Computed values

SiH2(NEt2)2 adsorbed on Ru(0001), with a full layer of H in fcc hollows, molecular adsorbate, areal density 0.63 nm⁻² by vdW-DF2 (remark: at best metastable, as a reacted form is lower in r2SCAN+rVV10) -> shortest bond length between an Si atom of the adsorbate and an Ru atom of the surface 2.49 Å